First-principles data

Within PBEsol, monoclinic ordered Mg0.4Zn0.6S0.2Se0.8 (Cm) is found to have a mean electronic relative permittivity of 6.017 and a long-wavelength refractive index (mean over directions) of 2.453.

K2Li4LaAcAs4 (C2/m) (+1% biaxial strain in the (001) plane, other dimensions held) was studied in PBEsol (remark: doubtful), where its mean electronic relative permittivity equals 9.346 and its long-wavelength refractive index (mean over directions) equals 3.057.

Within PBEsol, tetragonal BeBa2N2 (I4/mmm) ([100] axis strained uniaxially by -0.75%) (remark: doubtful) is found to have a mean electronic relative permittivity of 6.763 and a long-wavelength refractive index (mean over directions) of 2.601.

tetragonal GaNaFr2Cl5F (I4mm) was studied in N12, where its mean electronic relative permittivity equals 2.844, its long-wavelength refractive index (mean over directions) equals 1.686 and its birefringence (extraordinary less ordinary index) equals -0.025.

rhombohedral MgSr2N6C6O6 (R-3) was studied in r²SCAN, where its mean electronic relative permittivity equals 3.236, its long-wavelength refractive index (mean over directions) equals 1.799 and its birefringence (extraordinary less ordinary index) equals -0.305.

AuGeAs (R3m) was studied in LDA (remark: doubtful), where its mean electronic relative permittivity equals 14.10 and its long-wavelength refractive index (mean over directions) equals 3.755.

Within r²SCAN, monoclinic YAcNa2Te3S (Pm) is found to have a mean electronic relative permittivity of 5.680 and a long-wavelength refractive index (mean over directions) of 2.383.

tetragonal Sn2PtFeNb2 (I-42d) was studied in PBEsol (remark: doubtful), where its mean electronic relative permittivity equals 24.73 and its long-wavelength refractive index (mean over directions) equals 4.973.

Within PBEsol, CsRbZn2P2 (P-3m1) (remark: doubtful) is found to have a mean electronic relative permittivity of 8.604, a mean lattice thermal conductivity at 300 K of 3.410 W/(m K), a lattice thermal conductivity across the c axis at 300 K of 4.440 W/(m K), a lattice thermal conductivity along the c axis at 300 K of 1.350 W/(m K), a mean lattice thermal conductivity at 300 K with a single isotope of each element of 3.525 W/(m K) and a long-wavelength refractive index (mean over directions) of 2.933.

Cs4H3Br (Pmmm) was studied in LDA, where its mean electronic relative permittivity equals 3.186 and its long-wavelength refractive index (mean over directions) equals 1.785.

Within r2SCAN+D3(BJ)-ATM, BaSrSe2O6 (R-3) is found to have a mean electronic relative permittivity of 3.015, a long-wavelength refractive index (mean over directions) of 1.736 and a birefringence (extraordinary less ordinary index) of -0.135.

Within EV93, baddeleyite-type NbNO (P21/c) is found to have a mean electronic relative permittivity of 10.13 and a long-wavelength refractive index (mean over directions) of 3.183.

tetragonal digallium pentatelluride (I4/m) (+2.4% strain along the [001] axis, no transverse cell relaxation) was studied in r2SCAN+D4, where its mean electronic relative permittivity equals 11.80 and its long-wavelength refractive index (mean over directions) equals 3.436.

AgAuZnCl4 (I-4) was studied in r²SCAN, where its mean electronic relative permittivity equals 3.440 and its long-wavelength refractive index (mean over directions) equals 1.855.

monoclinic PbZnSn4S2Te4 (Cm) was studied in PBEsol (remark: doubtful), where its mean electronic relative permittivity equals 22.80 and its long-wavelength refractive index (mean over directions) equals 4.775.

Within HLE16, triclinic In2Si2S3O3 (P1) is found to have a mean electronic relative permittivity of 4.839 and a long-wavelength refractive index (mean over directions) of 2.200.